Compound, Symmetry, Case, Method, Remark, Result
Sc5MoN6, "C2/m, #12", "(010) face, 14.0 Å thick layer", HSE12s, -, density of states N(E) averaged over approximately EF ± 0.2 eV 0.379 states/eV per atom
AuBi, -, "(110)-oriented film, around 10 Å in thickness", HISS+SOC, -, density of states N(E) averaged over approximately EF ± 0.2 eV 0.447 states/eV per atom
Ni5Ge, "C2/m, #12", -, HSE06, -, density of states N(E) averaged over approximately EF ± 0.2 eV 0.287 states/eV per atom; electron spin polarization in an energy window around EF -16.44 %; largest local spin magnetic moment μ_spin 0.832 μB
iridium monoboride, -, "(100)-oriented film, around 8 Å in thickness", r2SCAN, doubtful, density of states N(E) averaged over approximately EF ± 0.2 eV 0.454 states/eV per atom
Ta8Sn, I4/mmm, "(100) surface, 4.9 Å film", r2SCAN+SOC, -, density of states N(E) averaged over approximately EF ± 0.2 eV 0.722 states/eV per atom
YbMn2Ge2, "I4/mmm, #139", "(100) face, 7.8 Å thick layer", PBEsol+SOC, 4f moments left out, density of states N(E) averaged over approximately EF ± 0.2 eV 0.564 states/eV per atom; largest local spin magnetic moment μ_spin 2.865 μB; largest orbital moment magnitude on any atom 0.016 μB
TaRhGe, Pnma, "(010) surface, 7.7 Å film", HSE06, -, density of states N(E) averaged over approximately EF ± 0.2 eV 0.489 states/eV per atom
Hf2Ni2Ga, -, "(101)-oriented film, about 12 Å thick, orientation given in the ordered crystal's axes, with cobalt in place of the outermost nickel", PBEsol, -, density of states N(E) averaged over approximately EF ± 0.2 eV 0.732 states/eV per atom
InAuAs2, "C2/m, #12", "(010) face, 5.5 Å thick layer", HISS, doubtful, density of states N(E) averaged over approximately EF ± 0.2 eV 0.240 states/eV per atom
Ta3V2C5, "I4/mmm, #139", "(110) face, 6.5 Å thick layer", PBEsol, -, density of states N(E) averaged over approximately EF ± 0.2 eV 0.606 states/eV per atom
TaAu2Cu, "P4mm, #99", "(110) face, 4.1 Å thick layer", r2SCAN, -, density of states N(E) averaged over approximately EF ± 0.2 eV 0.726 states/eV per atom
PtV2Te6, "C2/m, #12", "atomically thin sheet, thickness 1 layer", rVV10, -, density of states N(E) averaged over approximately EF ± 0.2 eV 0.592 states/eV per atom; electron spin polarization in an energy window around EF 51.80 %; largest local spin magnetic moment μ_spin 1.401 μB
AgIn5, -, "(110) film, about 9 Å thick", v2-sregTM, doubtful, density of states N(E) averaged over approximately EF ± 0.2 eV 0.447 states/eV per atom
TaPtSe3Te, "Cm, #8", "atomically thin sheet, 3-layer slab", r2SCAN+SOC, -, density of states N(E) averaged over approximately EF ± 0.2 eV 0.557 states/eV per atom
Mg3Zn2In, -, "(110)-oriented film, about 9 Å thick, orientation given in the ordered crystal's axes, with silver in place of the outermost magnesium", HSE06, doubtful, density of states N(E) averaged over approximately EF ± 0.2 eV 0.360 states/eV per atom
ScCoTiSi2, C2/m, "(010) surface, 5.8 Å film", HSE06, -, density of states N(E) averaged over approximately EF ± 0.2 eV 0.385 states/eV per atom
Y2PdAs2, "P6_3mc, #186", "(10-10) face, 3.7 Å thick layer", PBEsol, -, density of states N(E) averaged over approximately EF ± 0.2 eV 0.316 states/eV per atom
Ti4Ru5Al, P4/mmm, "(101) surface, 6.0 Å film", vdW-DF3-opt1, -, density of states N(E) averaged over approximately EF ± 0.2 eV 0.523 states/eV per atom
TiTaCN, "R3m, #160", -, r2SCAN, -, density of states N(E) averaged over approximately EF ± 0.2 eV 0.327 states/eV per atom; mean Fermi velocity ⟨vF⟩ 6.781 10⁵ m/s
Rh2InSn, "I4/mmm, #139", "(100) face, 4.4 Å thick layer", HSE06, -, density of states N(E) averaged over approximately EF ± 0.2 eV 0.548 states/eV per atom
Au3AgSn3, R-3, "(10-11) surface, 12.9 Å film", PBEsol, -, density of states N(E) averaged over approximately EF ± 0.2 eV 0.426 states/eV per atom
YTiIr2Al, "I-4m2, #119", "(100) face, 8.0 Å thick layer", SOGGA, -, density of states N(E) averaged over approximately EF ± 0.2 eV 0.830 states/eV per atom
Zr2TiVC4, R3m, "(11-20) surface, 7.9 Å film", PBEsol, -, density of states N(E) averaged over approximately EF ± 0.2 eV 0.367 states/eV per atom
HfNbCSn, "P-3m1, #164", "(11-20) face, 4.9 Å thick layer", PBEsol, -, density of states N(E) averaged over approximately EF ± 0.2 eV 0.699 states/eV per atom